DFT results

compound; symmetry; theory; magnetic moment per atom [μB/atom]
rhombohedral RhAuSn3; R3m; r²SCAN; 0.00
tetragonal PbCd9Be10Te20; I-4; r2SCAN+rVV10; 0.00
rhombohedral Ge3Te4; R-3m; r2SCAN+rVV10; 0.00
hexagonal ZrBe2; P6/mmm; r²SCAN; 0.00